First-principles data

Task: estimate the GLLB-SC result for magnesium aluminate spinel.
Answer: calculated smallest direct gap 8.953 eV